{"compound": "PdPtNi2GeSi", "space_group": "P4mm, no. 99", "system": "-0.8% axial strain in the [110] direction", "method": "SG4", "atomic volume [Å3/atom]": 12.8}